DFT results

r²SCAN gives Cs2PbCl2At2 in I4/mmm (+2% uniaxial strain along [110]) a mean strain normal to the load axis of -0.563 %.
r²SCAN gives BaCa3Ge8 in R32 (-3% uniaxial strain parallel to [0001]) a mean strain normal to the load axis of 0.708 %.
r2SCAN+D3(BJ) predicts that ZrSHCl in R3m (+1.2% uniaxial strain parallel to [1-100]) has a mean strain normal to the load axis of -0.239 %.
r²SCAN predicts that Hg2SeTe in P3m1 (+1.5% uniaxial strain parallel to [1-100]) has a mean strain normal to the load axis of -0.551 %.
r²SCAN gives InGaAl2P4 in P-42m (+1.6% uniaxial strain parallel to [001]) a mean strain normal to the load axis of -0.505 %.
r2SCAN+D3(BJ) predicts that Zr3S2Se4 in R3 (+2% uniaxial strain parallel to [0001]) has a mean strain normal to the load axis of -0.094 %.
r2SCAN+D3(BJ) gives paraguanajuatite (Bi2Se3) (-1.5% uniaxial strain parallel to [0001]) a mean strain normal to the load axis of 0.290 %.
HSE gives SiC in P3m1 (-3% uniaxial strain along [11-20]) a mean strain normal to the load axis of 0.425 %.
r²SCAN predicts that BaMgZnGa2 in I-4m2 (-1% uniaxial strain parallel to [110]) has a mean strain normal to the load axis of 0.246 %.
r²SCAN gives SnGe4 in R3m (+0.8% uniaxial strain along [0001]) a mean strain normal to the load axis of -0.133 %.
r²SCAN predicts that MgCO3 in P321 (+2% uniaxial strain parallel to [0001]) has a mean strain normal to the load axis of -0.330 %.
r2SCAN+D3(BJ) predicts that 1T-NbTe2 (-1.5% uniaxial strain parallel to [1-100]) has a mean strain normal to the load axis of 0.400 %.